Simulation summary

## MgAl7 (P-6m2, hexagonal)
PBE+D3 results
remark: doubtful
enthalpy of mixing ΔH_mix with respect to pure P63/mmc magnesium and P63/mmc aluminum: 3.327 meV/atom

## Mg5Al3 (Amm2, orthorhombic)
GGA-PBE results
remark: doubtful
enthalpy of mixing ΔH_mix with respect to pure P63/mmc magnesium and P63/mmc aluminum: 5.590 meV/atom